Relaxed structures from a DFT study of Sc on Hf's site next to Si on Hf's site in HfO2 (Pca21)

They can include metastable forms, forms that only their symmetry keeps from distorting, and reference structures, such as a clean host or a free molecule. Many lattices were held, and may come from another functional. Learned potentials proposed many of the starting structures, and made any amorphous part.

A supercell with the defect (30 Hf, 64 O, 1 Sc and 1 Si atoms, charge -2, net moment 1 μB), relaxed in r2SCAN:
96
Lattice="10.4922 0 0 0 5.0301 10.1176 5.2461 -10.0602 0" pbc="T T T"
Hf 10.695 -8.944 0.022
Hf 8.069 -6.217 0.025
Hf 5.425 -3.854 0.029
Hf 10.647 -3.862 0.016
Hf 2.799 -1.174 0.006
Hf 8.043 -1.128 0.057
O 6.465 -0.401 1.135
O 9.405 0.048 1.14
O 11.911 -5.181 1.225
O 6.649 -5.254 1.272
O 4.029 -4.879 1.255
O 9.24 -4.797 1.259
O 1.453 -0.169 1.258
O 4.003 0.228 1.279
O 5.905 -7.909 1.832
O 8.569 -7.199 1.809
O 11.192 -2.841 1.808
O 3.342 -2.172 1.802
O 8.545 -2.168 1.843
O 11.255 -7.92 1.869
O 13.714 -7.134 1.941
O 5.91 -2.947 1.889
Hf 5.094 -6.201 2.549
Hf 7.71 -3.87 2.535
Hf 12.925 -3.856 2.511
Hf 5.114 -1.149 2.522
Hf 10.301 -1.126 2.539
Hf 2.466 1.177 2.521
Si 12.717 -8.298 2.617
Sc 10.27 -6.168 2.568
O 6.476 -5.238 3.798
O 11.736 -5.204 3.779
O 3.864 -4.8 3.779
O 9.081 -4.838 3.816
O 1.27 -0.212 3.782
O 3.847 0.197 3.792
O 9.197 0.185 3.832
O 6.424 -0.239 3.854
O 12.415 -7.838 4.222
O 7.157 -7.897 4.346
O 9.774 -2.194 4.344
O 9.781 -7.213 4.403
O 15.049 -7.153 4.381
O 7.178 -2.866 4.371
O 12.415 -2.864 4.35
O 4.531 -2.166 4.39
Hf 13.306 -6.133 5.041
Hf 10.656 -3.87 5.034
Hf 8.047 -1.101 4.997
Hf 5.408 1.137 5.048
Hf 10.645 1.148 5.024
Hf 8.055 -6.218 5.061
Hf 5.444 -3.838 5.05
Hf 2.796 -1.172 5.051
O 6.654 -5.216 6.323
O 11.897 -5.22 6.302
O 9.281 -4.838 6.334
O 14.51 -4.814 6.301
O 6.662 -0.178 6.349
O 11.876 -0.195 6.31
O 4.026 0.202 6.322
O 9.257 0.215 6.345
O 5.964 2.173 6.85
O 8.549 2.878 6.843
O 5.928 -2.871 6.907
O 11.186 -2.865 6.867
O 8.559 -2.159 6.872
O 3.308 -2.131 6.914
O 0.691 2.164 6.88
O 3.312 2.871 6.902
Hf 10.327 -6.207 7.581
Hf 15.55 -6.207 7.58
Hf 7.704 -3.85 7.589
Hf 12.936 -3.85 7.578
Hf 5.077 -1.163 7.608
Hf 10.295 -1.186 7.584
Hf 2.425 1.176 7.583
Hf 7.704 1.188 7.617
O 6.466 -5.242 8.845
O 11.716 -5.191 8.792
O 14.331 -4.822 8.811
O 11.705 -0.2 8.838
O 3.829 0.202 8.848
O 9.094 -4.846 8.859
O 6.454 -0.181 8.868
O 9.085 0.167 8.856
O 9.771 2.828 9.348
O 7.18 -2.867 9.401
O 12.424 -2.87 9.425
O 9.809 -2.185 9.413
O 4.541 -2.149 9.449
O 1.924 2.161 9.406
O 7.17 2.168 9.431
O 4.557 2.858 9.395
Hf 5.416 -3.881 10.107
Hf 13.258 -1.146 10.1

A supercell with the defect (30 Hf, 64 O, 1 Sc and 1 Si atoms, charge -2, net moment 1 μB), relaxed in HSE06:
96
Lattice="10.4922 0 0 0 5.0301 10.1176 5.2461 -10.0602 0" pbc="T T T"
Hf 10.692 -8.943 0.025
Hf 8.068 -6.222 0.034
Hf 10.647 -3.859 0.025
Hf 5.426 -3.849 0.036
Hf 2.799 -1.178 0.012
Hf 8.043 -1.134 0.067
O 6.472 -0.392 1.136
O 9.421 0.031 1.138
O 11.929 -5.163 1.224
O 6.662 -5.243 1.275
O 4.046 -4.889 1.256
O 9.252 -4.808 1.265
O 1.467 -0.157 1.258
O 4.014 0.219 1.283
O 5.911 -7.9 1.819
O 8.575 -7.211 1.798
O 11.202 -2.83 1.797
O 3.352 -2.182 1.79
O 8.554 -2.179 1.831
O 11.26 -7.906 1.856
O 13.717 -7.136 1.931
O 5.923 -2.937 1.876
Hf 7.712 -3.869 2.543
Hf 12.927 -3.851 2.519
Hf 5.121 -1.15 2.524
Hf 10.302 -1.132 2.549
Hf 2.469 1.178 2.527
Si 12.713 -8.286 2.611
Hf 5.096 -6.204 2.556
Sc 10.264 -6.172 2.584
O 6.464 -5.228 3.801
O 11.725 -5.191 3.782
O 9.069 -4.852 3.823
O 3.853 -4.811 3.782
O 1.265 -0.204 3.783
O 3.841 0.187 3.794
O 9.2 0.168 3.846
O 6.414 -0.236 3.864
O 12.407 -7.824 4.208
O 7.148 -7.888 4.333
O 12.406 -2.853 4.339
O 9.765 -2.212 4.33
O 9.771 -7.227 4.395
O 15.043 -7.163 4.37
O 7.17 -2.858 4.36
O 4.523 -2.178 4.375
Hf 13.308 -6.136 5.048
Hf 10.657 -3.867 5.043
Hf 8.048 -1.105 5.004
Hf 10.644 1.147 5.029
Hf 8.053 -6.225 5.07
Hf 5.444 -3.833 5.057
Hf 2.799 -1.176 5.056
Hf 5.407 1.136 5.056
O 6.668 -5.204 6.326
O 11.912 -5.208 6.304
O 9.294 -4.85 6.338
O 14.523 -4.826 6.304
O 11.89 -0.184 6.311
O 4.039 0.189 6.324
O 6.675 -0.167 6.354
O 9.27 0.205 6.352
O 5.972 2.184 6.838
O 8.557 2.868 6.833
O 5.936 -2.86 6.895
O 11.194 -2.854 6.856
O 8.567 -2.17 6.861
O 3.316 -2.144 6.901
O 0.699 2.175 6.868
O 3.319 2.859 6.893
Hf 10.327 -6.212 7.587
Hf 15.549 -6.212 7.588
Hf 7.704 -3.847 7.595
Hf 12.935 -3.847 7.586
Hf 5.076 -1.168 7.616
Hf 10.294 -1.19 7.592
Hf 2.422 1.18 7.589
Hf 7.704 1.192 7.623
O 6.452 -5.23 8.847
O 11.699 -5.177 8.791
O 14.316 -4.836 8.815
O 11.691 -0.189 8.842
O 3.813 0.19 8.848
O 9.079 -4.857 8.863
O 6.439 -0.169 8.87
O 9.07 0.157 8.861
O 9.765 2.816 9.337
O 7.171 -2.856 9.389
O 12.414 -2.858 9.416
O 4.532 -2.161 9.437
O 9.799 -2.195 9.402
O 1.915 2.172 9.393
O 7.161 2.179 9.419
O 4.55 2.849 9.386
Hf 5.417 -3.88 10.114
Hf 13.257 -1.145 10.105

A supercell with the defect (30 Hf, 64 O, 1 Sc and 1 Si atoms, charge -2, net moment 1 μB), relaxed in PBEsol:
96
Lattice="10.4922 0 0 0 5.0301 10.1176 5.2461 -10.0602 0" pbc="T T T"
Hf 10.698 -8.943 0.025
Hf 8.07 -6.216 0.023
Hf 5.424 -3.856 0.027
Hf 10.647 -3.864 0.014
Hf 2.8 -1.174 0.004
Hf 8.044 -1.127 0.052
O 6.475 -0.392 1.147
O 9.397 0.056 1.148
O 11.907 -5.186 1.233
O 6.647 -5.254 1.276
O 4.026 -4.881 1.263
O 9.241 -4.8 1.264
O 1.449 -0.173 1.264
O 4.001 0.225 1.284
O 5.909 -7.91 1.828
O 8.575 -7.199 1.806
O 11.192 -2.842 1.805
O 3.343 -2.173 1.801
O 8.549 -2.168 1.837
O 11.255 -7.928 1.871
O 13.717 -7.145 1.944
O 5.91 -2.945 1.884
Hf 5.09 -6.204 2.549
Hf 7.708 -3.872 2.531
Hf 12.923 -3.858 2.509
Hf 5.111 -1.148 2.52
Hf 10.301 -1.126 2.535
Hf 2.463 1.18 2.52
Si 12.727 -8.344 2.632
Sc 10.274 -6.171 2.565
O 6.476 -5.236 3.803
O 11.735 -5.204 3.783
O 3.865 -4.794 3.785
O 9.083 -4.834 3.819
O 1.265 -0.21 3.788
O 6.433 -0.218 3.842
O 3.845 0.199 3.798
O 9.182 0.201 3.822
O 12.41 -7.837 4.241
O 7.154 -7.896 4.343
O 12.413 -2.863 4.347
O 9.773 -2.185 4.342
O 9.778 -7.209 4.4
O 15.047 -7.15 4.382
O 7.176 -2.86 4.365
O 4.534 -2.158 4.389
Hf 13.305 -6.13 5.039
Hf 10.656 -3.868 5.031
Hf 5.445 -3.837 5.049
Hf 8.048 -1.098 4.996
Hf 5.406 1.142 5.05
Hf 10.645 1.15 5.023
Hf 8.056 -6.214 5.059
Hf 2.796 -1.17 5.051
O 6.651 -5.216 6.328
O 11.892 -5.22 6.307
O 9.278 -4.833 6.338
O 14.507 -4.81 6.307
O 11.873 -0.195 6.316
O 4.021 0.205 6.33
O 9.254 0.218 6.345
O 6.656 -0.181 6.35
O 8.547 2.882 6.844
O 5.928 -2.871 6.905
O 11.186 -2.865 6.863
O 8.557 -2.155 6.868
O 3.307 -2.131 6.91
O 0.69 2.162 6.878
O 5.96 2.171 6.854
O 3.311 2.874 6.9
Hf 10.323 -6.204 7.58
Hf 15.548 -6.206 7.578
Hf 12.933 -3.851 7.575
Hf 7.702 -3.849 7.588
Hf 5.073 -1.162 7.608
Hf 10.293 -1.185 7.581
Hf 2.423 1.175 7.584
Hf 7.699 1.189 7.615
O 6.466 -5.244 8.85
O 11.718 -5.195 8.799
O 14.332 -4.821 8.816
O 11.705 -0.202 8.844
O 9.094 -4.844 8.864
O 6.455 -0.184 8.872
O 3.828 0.202 8.857
O 9.085 0.17 8.858
O 9.771 2.83 9.347
O 7.18 -2.87 9.401
O 12.422 -2.872 9.421
O 9.808 -2.184 9.409
O 4.54 -2.15 9.446
O 1.922 2.159 9.405
O 7.168 2.165 9.431
O 4.555 2.859 9.394
Hf 5.416 -3.883 10.105
Hf 13.257 -1.151 10.106

A supercell with the defect (30 Hf, 64 O, 1 Sc and 1 Si atoms, charge -2, net moment 1 μB), relaxed in RPBE:
96
Lattice="10.4922 0 0 0 5.0301 10.1176 5.2461 -10.0602 0" pbc="T T T"
Hf 10.703 -8.942 0.026
Hf 8.072 -6.215 0.016
Hf 5.421 -3.861 0.02
Hf 10.645 -3.864 0.007
Hf 8.042 -1.121 0.043
O 6.466 -0.405 1.142
O 11.885 -5.211 1.232
O 9.365 0.09 1.151
O 6.63 -5.27 1.264
O 4.005 -4.872 1.257
O 9.227 -4.787 1.252
O 1.429 -0.189 1.256
O 3.988 0.238 1.273
O 8.566 -7.182 1.829
O 11.172 -2.857 1.828
O 3.325 -2.156 1.822
O 11.25 -7.951 1.902
O 5.897 -7.926 1.852
O 5.889 -2.963 1.905
O 8.532 -2.149 1.859
O 13.712 -7.155 1.966
Hf 5.086 -6.205 2.541
Sc 10.287 -6.173 2.55
Hf 7.707 -3.873 2.521
Hf 12.918 -3.861 2.501
Hf 5.108 -1.148 2.516
Hf 10.293 -1.113 2.522
Hf 2.46 1.181 2.513
Si 12.736 -8.374 2.643
O 6.492 -5.249 3.791
O 11.745 -5.219 3.774
O 3.877 -4.779 3.776
O 9.099 -4.816 3.804
O 1.27 -0.22 3.779
O 6.452 -0.212 3.814
O 3.855 0.213 3.789
O 9.172 0.237 3.794
O 12.434 -7.863 4.259
O 9.801 -7.186 4.419
O 15.067 -7.128 4.408
O 7.191 -2.871 4.383
O 12.43 -2.879 4.368
O 9.791 -2.152 4.367
O 4.552 -2.135 4.417
O 1.928 2.149 4.366
Hf 8.058 -6.208 5.049
Hf 13.301 -6.129 5.03
Hf 10.653 -3.865 5.022
Hf 5.444 -3.84 5.041
Hf 2.792 -1.165 5.047
Hf 8.045 -1.089 4.982
Hf 5.405 1.144 5.037
Hf 10.642 1.153 5.017
O 6.635 -5.229 6.317
O 11.874 -5.233 6.296
O 9.261 -4.816 6.327
O 14.491 -4.793 6.296
O 6.639 -0.195 6.334
O 11.857 -0.207 6.308
O 4.005 0.224 6.321
O 9.237 0.232 6.328
O 5.911 -2.889 6.928
O 11.17 -2.881 6.883
O 3.289 -2.111 6.933
O 8.54 -2.136 6.89
O 0.674 2.145 6.901
O 5.945 2.155 6.872
O 3.294 2.894 6.92
O 8.53 2.899 6.863
Hf 10.322 -6.2 7.572
Hf 15.549 -6.201 7.569
Hf 12.933 -3.852 7.566
Hf 7.702 -3.85 7.583
Hf 5.073 -1.159 7.598
Hf 10.294 -1.181 7.573
Hf 2.426 1.173 7.579
Hf 7.696 1.187 7.608
O 6.481 -5.258 8.841
O 11.737 -5.213 8.793
O 14.349 -4.805 8.805
O 11.72 -0.216 8.836
O 9.1 0.185 8.846
O 9.112 -4.827 8.855
O 6.471 -0.2 8.86
O 3.844 0.214 8.851
O 7.195 -2.888 9.425
O 12.439 -2.892 9.44
O 9.827 -2.167 9.432
O 1.937 2.142 9.429
O 9.783 2.85 9.368
O 4.566 2.871 9.409
O 4.557 -2.132 9.469
O 7.181 2.148 9.451
Hf 5.411 -3.884 10.1
Hf 13.256 -1.157 10.104
Hf 2.801 3.861 10.115
